First-principles data

HfNbTi₃C₅(110) in I4mm, 4.4 Å thick
functional: hybrid DFT (HSE06)
work function: 3.41 eV

HfW₂MoSi₇As in Amm2, close dopant pair
functional: DFT (r2SCAN)
lattice constant a: 6.525 Å
lattice constant b: 6.524 Å
lattice constant c: 16.00 Å
shortest distance between the two As atoms: 2.729 Å

ordered PtSe₁.₆Te₀.₄ in P3̄m1
functional: HSEsol
density of states within about 0.4 eV of the Fermi level: 0.222 states/eV per atom

Ti₄AuInN₂ in P6̄m2, In-site Sn, site fraction 1/4
functional: DFT (PBEsol)
density of states within about 0.4 eV of the Fermi level: 0.533 states/eV per atom

ordered Cd₀.₅Hg₀.₅BeTe₂ in I4̄2m
functional: WC
electron effective mass: 0.27 m_e

CrB-type LaGa(100) in Cmcm, 4.5 Å thick
functional: DFT (PBEsol)
density of states within about 0.2 eV of the Fermi level: 1.070 states/eV per atom

PbSn5Te6 in C2/m, (010) surface, 20.1 Å film
functional: SCAN+rVV10
ionization potential: 4.50 eV

Ti2AgAl3 in Amm2, neutral Al vacancy (site 3 of 3), 36-atom cell, from the pure elements
functional: PET-OMat-S (machine-learned potential)
formation energy: 2.53 eV

ordered Ba₀.₂₅Sr₀.₇₅S in P4/mmm, neutral vacancy on the Sr sublattice (site 2 of 2), 32-site supercell, all Δμ = 0 relative to the elemental phases
functional: r2SCAN+rVV10
formation energy: 8.21 eV

NbNiB in P6̄2m, Nb-site Hf, site fraction 1/9
functional: SOGGA
remark: doubtful: the average over energy may be far from the value at the Fermi level itself, and can even change the other way
density of states within about 0.4 eV of the Fermi level: 0.627 states/eV per atom

Cd₂HgS₂Te(100) in I4̄m2, 10.8 Å thick
functional: hybrid DFT (HSE06)
ionization potential: 5.77 eV

YVOSe₂ in C2/m, neutral vacancy on the Y sublattice, periodic cell with 30 atoms
functional: DFT (r2SCAN)
density of states within about 0.4 eV of the Fermi level: 0.345 states/eV per atom
spin polarisation near the Fermi level: 86.70 %
net spin moment of the cell: 9.309 μB
largest spin moment on one atom: 1.856 μB

TiIr2Al in I4/mmm, Ru substituting for Ir, 1 in 16
functional: DFT (r2SCAN)
substitution energy: 0.29 eV

ordered BaAg₂Ga₁.₅Al₀.₅ in C222, neutral vacancy on the Ag sublattice (site 1 of 3), periodic cell with 30 atoms
functional: HSE12
density of states within about 0.4 eV of the Fermi level: 0.465 states/eV per atom

Pb₂CdS₃(100) in Immm, 4.0 Å thick
functional: DFT (PBEsol)
electron affinity: 3.04 eV

Mg2HgZnS4 in P3m1, (11-20) surface, 8.0 Å film
functional: DFT (r2SCAN)
ionization potential: 6.33 eV